Computed values

* LuLiSTe in P3m1, chlorine on the tellurium site (ClTe), 1 in 9: SCAN+rVV10 (remark: doubtful: the moment doesn't fit the electron count, so bands are partly filled on this k-mesh) total spin moment ms of the cell 0.749 μB, max. atomic spin moment ms 0.048 μB
* SnClI in Pnma: HSE calculated largest Eg near the Fermi energy 3.149 eV, calculated highest occupied to lowest unoccupied eigenvalue gap 3.149 eV